DFT results

With PBEsol, we obtain for V substituting for Al in Ti5Al2C3 [R-3m] (1 in 8) an electronic density of states near the Fermi level (within about 0.4 eV) of 0.458 states/eV per atom, a DOS spin polarization near E_F of 5.40 %, a cell spin magnetic moment of 2.018 μ_B and a highest spin magnetic moment among all atomic sites of 1.464 μ_B.
Calculations on Ni₂WNbGe₂ [Pmn2₁] with r2SCAN yield a mean atomic volume of 13.7 Å³ per atom.
With HSE03, we obtain for a slab cut parallel to the (110) plane of lanthanum antimonide (thickness of about 15 Å, with substitution of the outermost La by Gd) a work function Φ of 3.76 eV.
Calculations on a neutral vacancy on the germanium sublattice (VGe) in half-Heusler PdTiGe (48-atom simulation cell) with r2SCAN yield an average displacement of first-nearest-neighbor atoms away from the defect site of -0.071 angstrom and a maximum host-atom displacement Δr_max of 0.081 angstrom.
Calculations on CaGa2Sn [Pnma] with PET-OMAD-S (machine-learned potential) yield a bulk modulus of 40 GPa.
Calculations on As substituting for P in SrCuP [P63/mmc] (1 in 8) with r2SCAN yield an electronic density of states near the Fermi level (within about 0.4 eV) of 0.117 states/eV per atom.
Calculations on a neutral vacancy on the nitrogen sublattice (VN) in InZr₄N [P2/m] (24-atom simulation cell) with HSE06 yield an electronic density of states near the Fermi level (within about 0.4 eV) of 0.586 states/eV per atom.
With r2SCAN, we obtain for the (10-10) surface of Y6FeSn2 [P-62m] (20.9 Å film) an electronic density of states near the Fermi level (within about 0.2 eV) of 0.609 states/eV per atom, a DOS spin polarization near E_F of -3.63 % and a highest spin magnetic moment among all atomic sites of 2.666 μ_B.
With LDA, we obtain for a substitutional gold impurity at the platinum site (AuPt) (site 2 of 2) in D0a Pt₃Nb (1 in every 24 substituted) (remark: doubtful: it includes the strain energy of another functional's geometry) an energy of substitution of 0.83 eV.
Calculations on BiSb₇O₁₂ [P1] with PBEsol yield a mean bond length at the Sb site for 5-fold coordination of 2.272 angstrom.
Calculations on a substitutional hafnium impurity at the calcium site (HfCa) (next to 4 As and 6 Pt) in PtCaAs [Pmc2₁] (1 in every 8 substituted) with PET-OMAD-S (machine-learned potential) yield an energy of substitution of 0.26 eV.
Calculations on YSc4Hf [Amm2] with SevenNet-l3i5 (machine-learned potential) yield an E_f of 0.04 eV atom⁻¹.
Calculations on the (101̄0) face of CuNi [P6₃/mmc] (d_slab = 8.6 Å) with r2SCAN yield an electronic density of states near the Fermi level (within about 0.2 eV) of 0.857 states/eV per atom, a DOS spin polarization near E_F of -59.58 % and a highest spin magnetic moment among all atomic sites of 0.749 μ_B.
Calculations on GaInSe₃ [Cmc2₁] with PET-OMat-S+D3(BJ) (machine-learned potential) yield an E_f of -0.54 eV atom⁻¹.
Calculations on a substitutional magnesium impurity at the cobalt site (MgCo) in HfCo₂Si₂ [I4/mmm] (1 in every 10 substituted) with PBEsol yield an electronic density of states near the Fermi level (within about 0.4 eV) of 0.553 states/eV per atom.
With HSE06, we obtain for Cu3IrIn8 [Pm-3m] a computed band gap E_g of 0.00 eV.
With r²SCAN+SOC, we obtain for Pd₁₁SiIn₄ [Cm] (small pair separation) (remark: doubtful: it includes the strain energy of another functional's geometry) a pairwise interaction energy ΔE_int (positive = repulsive) of -0.864 eV.
With r2SCAN, we obtain for the (010) face of Au₂SrSiSe₄ [I222] (d_slab = 7.7 Å) an E_vac − E_VBM of 5.69 eV.
With TM, we obtain for a neutral vacancy on the nitrogen sublattice (VN) (site 1 of 2) in Ga₆N₂P₃As [P3m1] (36-atom host supercell, chemical potentials taken from the elemental phases) (remark: doubtful: it includes the strain energy of another functional's geometry) a formation energy E_f of 1.25 eV.
With PBEsol, we obtain for Ce substituting for Ta in TaPd [P4/nmm] (1 in 16) an electronic density of states near the Fermi level (within about 0.4 eV) of 0.691 states/eV per atom.
Calculations on the (010) surface of MgTiO3 [P-1] (9.7 Å film) with r2SCAN yield a surface formation energy of 1.15 J m⁻².
With r²SCAN+D3(BJ), we obtain for titanium tritelluride [P2₁/m] an E_f of -0.58 eV atom⁻¹.
With LDA, we obtain for a neutral vacancy on the zinc sublattice (VZn) in ZnAg₂GeTe₄ [I4̄2m] (32-atom simulation cell) an electronic density of states near the Fermi level (within about 0.4 eV) of 0.408 states/eV per atom.
Calculations on Ti3AuH3 [Pm-3n] with PBEsol+DMFT yield a largest persistent d-electron local moment in the paramagnet of 0.196 μ_B and an instantaneous d-shell moment (maximum over sites) of 1.646 μ_B.
Calculations on Fe2Al [I41/amd] with MEAM (force field) (remark: doubtful: the cell is unstable against strain in DFT) yield a bulk modulus of 140 GPa.
With r2SCAN, we obtain for Cu₂Au₅ [C2/c] a computed band gap E_g of 0.00 eV.
Calculations on sodium tantalum oxide [Cmcm] with LC-ωPBE yield a computed maximum gap around the Fermi energy of 9.259 eV and a computed energy separation between the highest filled and lowest empty states of 9.259 eV. Measurements on NaTaO3 (orthorhombic, Pnma) find a band gap of 4.1 eV (direct).
With optPBE-vdW, we obtain for cubic tin monotelluride a computed energy separation between the highest filled and lowest empty states of 0.085 eV.
Calculations on Zr substituting for Ti in Ti2In [I4/mmm] (1 in 18) with HSE06 (remark: doubtful: it relaxed to a cell whose proportions differ from the given one's by over 8%) yield an electronic density of states near the Fermi level (within about 0.4 eV) of 0.543 states/eV per atom.
With r²SCAN+rVV10, we obtain for a neutral boron interstitial (Bᵢ) in Mn₃V₂Ta [P4/mmm] (24-atom simulation cell) an electronic density of states near the Fermi level (within about 0.4 eV) of 0.457 states/eV per atom.
With r²SCAN+SOC, we obtain for Bi₂Rh₃S₂ [I2₁3] an electronic density of states near the Fermi level (within about 0.4 eV) of 0.545 states/eV per atom.
With r2SCAN, we obtain for the (110) face of CrTa₃ [P4/mmm] (d_slab = 8.9 Å) a work function Φ of 4.70 eV.